Simulation summary

m-HfO2, C substitutional on O (CO), on the O site with 3 Hf neighbours at a mean 2.08 Å, net spin 0 μB at charge +2 and 1 μB at charge +1, in a metastable form at charge +2 | DD-r2SCAN (remark: one charge is never the lowest (negative U); the spin is unsure; a lower electronic state was found) | mass-weighted lattice relaxation ΔQ between the +2 and +1 charge states 2.61 amu^½ Å | max. atomic displacement, +2/+1 0.18 Å
β-Si3N4 in P6_3/m, No. 176, O–H defect pair (O_i–H_i), net spin 1 μB at charge 0 and 0 μB at charge -1, in a metastable form at charge 0 | r²SCAN (remark: one charge is never the lowest (negative U)) | mass-weighted lattice relaxation ΔQ between the 0 and -1 charge states 2.61 amu^½ Å | max. atomic displacement, 0/-1 0.36 Å
4H-SiC in P63mc, interstitial Ni, net spin 2 μB at charge +2 and 1 μB at charge +1, in a metastable form at charge +1 | DD-r2SCAN | mass-weighted lattice relaxation ΔQ between the +2 and +1 charge states 2.22 amu^½ Å | max. atomic displacement, +2/+1 0.25 Å
c-Si, vacancy–C defect pair (VSi–CSi), net spin 1 μB at charge -1 and 0 μB at charge -2 | HISS (remark: the spin is unsure) | mass-weighted lattice relaxation ΔQ between the -1 and -2 charge states 4.27 amu^½ Å | max. atomic displacement, -1/-2 0.45 Å